Calculated properties

When NiAs-type niobium monosulfide(10-10) (space group P63/mmc) (film 8.5 angstroms in thickness) is calculated with r2SCAN, the electronic density of states near the Fermi level (within about 0.2 eV) is 0.558 states/eV per atom.

When a (11-20)-cut slab of ScCu4P2 (ca. 8 Å thick, in the ordered crystal's own setting, outermost Cu sites occupied by Au) is calculated with r2SCAN, the electronic density of states near the Fermi level (within about 0.2 eV) is 0.269 states/eV per atom.

When the (100) surface of AuSn5P4 (space group I4/mmm) (3.9 Å film) is calculated with PBEsol (remark: doubtful), the electronic density of states near the Fermi level (within about 0.2 eV) is 0.423 states/eV per atom.

When Rh4NiSi2(0001) (space group R-3m) (film 13.1 angstroms in thickness) is calculated with vdW-DF-C09, the electronic density of states near the Fermi level (within about 0.2 eV) is 0.946 states/eV per atom, the near-EF spin polarization is -19.36 % and the highest spin magnetic moment among all atomic sites is 0.368 Bohr magnetons.

When CoPt2Ni(110) (space group P4/mmm) (film 5.7 angstroms in thickness) is calculated with MVS, the electronic density of states near the Fermi level (within about 0.2 eV) is 1.298 states/eV per atom, the near-EF spin polarization is -81.15 % and the highest spin magnetic moment among all atomic sites is 2.310 Bohr magnetons.

When Au3Ag2In2(001) (space group C2/m) (film 12.9 angstroms in thickness) is calculated with PBEsol, the electronic density of states near the Fermi level (within about 0.2 eV) is 0.307 states/eV per atom.

When FeRh2Co(100) (space group I-4m2) (film 7.3 angstroms in thickness) is calculated with r2SCAN, the electronic density of states near the Fermi level (within about 0.2 eV) is 0.985 states/eV per atom, the near-EF spin polarization is -31.68 % and the highest spin magnetic moment among all atomic sites is 3.282 Bohr magnetons.

When the (10-10) surface of La6RhSn2 (space group P-62m) (7.3 Å film) is calculated with PBEsol, the electronic density of states near the Fermi level (within about 0.2 eV) is 1.184 states/eV per atom.

When VHfTaC3(110) (space group I4mm) (film 8.8 angstroms in thickness) is calculated with SOGGA, the electronic density of states near the Fermi level (within about 0.2 eV) is 0.400 states/eV per atom.

When a (100)-cut slab of Mg2Zn2Al (thickness ≈ 13 Å, indices referred to the ordered cell) is calculated with HISS, the electronic density of states near the Fermi level (within about 0.2 eV) is 0.362 states/eV per atom.

When the (10-10) surface of ZrNi3Ge2 (space group P63/mmc) (10.3 Å film) is calculated with MS-PBEl, the electronic density of states near the Fermi level (within about 0.2 eV) is 0.707 states/eV per atom.

When Pd5Ag(010) (space group Cmmm) (film 11.7 angstroms in thickness) is calculated with rev-vdW-DF2, the electronic density of states near the Fermi level (within about 0.2 eV) is 1.478 states/eV per atom.